First-principles data

mBEEF gives Ba₄O₃ [No. 215] (+1.2% biaxial strain in the (111) plane) a computed smallest direct gap of 0.649 eV.
PBEsol predicts that KGaO2 [Pna21] has a mean electron effective mass of 0.38 electron masses.
PBEsol gives alpha-Ti [No. 194] (-0.5% uniaxial strain along [11-20]) a lowest optical phonon at the zone centre (negative if imaginary) of 126.8 cm⁻¹.
HSE06+D3 gives SiF₄ [No. 217] (at 2 GPa) a lowest optical phonon at the zone centre (negative if imaginary) of 151.4 cm⁻¹.
As measured, PrSF (P4/nmm) has an optical gap of 2.6 eV (tetragonal, PbFCl type, diffuse reflectance). mBEEF gives PrSF [No. 129] a computed band gap of 0.8 eV.
PBEsol0 gives InGa₂Al₂As₅ [No. 119] (remark: without LO-TO splitting) a highest zone-center phonon frequency of 393 cm⁻¹.
PBEsol predicts that Ca₂Zn₃ [No. 164] has a computed band gap of 0.0 eV.
TPSS gives VSi [No. 198] a volume of 13 Å³ per atom.